First-principles data

| crystal | system | theory | remark | result |
|---|---|---|---|---|
| unsupported (001) nanosheet comprising 6 cationic layers of orthorhombic Pca21-Hf0.5Zr0.5O2 | polar axis c, Hf and Zr in alternate planes, with 4 H2O taken up on each face and 1 × (H⁺ taken off on the positive face and H⁺ added on the negative face) per 26 Å² cell | r2SCAN+rVV10 | not checked against measurements | average Bader charge per cation in cation layer 1 from the P+ surface 2.67 e; average Bader charge per cation in cation layer 2 from the P+ surface 2.67 e; average Bader charge per cation in cation layer 3 from the P+ surface 2.67 e; average Bader charge per cation in cation layer 4 from the P+ surface 2.67 e; average Bader charge per cation in cation layer 5 from the P+ surface 2.67 e; average Bader charge per cation in cation layer 6 from the P+ surface 2.68 e |
| a free-standing (001) film of 6 cation layers cut from tetragonal (P42/nmc) HfO2 | indexed on a 3.6 × 3.6 × 5.2 Å cell, with 2 HCl taken up on each face per 25 Å² cell | r2SCAN+rVV10 | not checked against measurements | mean cation q_Bader (cation layer 1 from the surface, two-face average) 2.62 e; mean cation q_Bader (cation layer 2 from the surface, two-face average) 2.67 e; mean cation q_Bader (cation layer 3 from the surface, two-face average) 2.67 e |
| a free-standing (111) film of 5 cation layers cut from polar orthorhombic (Pca21) ZrO2 | polar axis c, with 4 × (O replaced by NH) on each face per 46 Å² cell | r2SCAN+rVV10 | not checked against measurements | average Bader charge per cation in cation layer 1 from the P+ surface 2.55 e; average Bader charge per cation in cation layer 2 from the P+ surface 2.68 e; average Bader charge per cation in cation layer 3 from the P+ surface 2.68 e; average Bader charge per cation in cation layer 4 from the P+ surface 2.64 e; average Bader charge per cation in cation layer 5 from the P+ surface 2.57 e |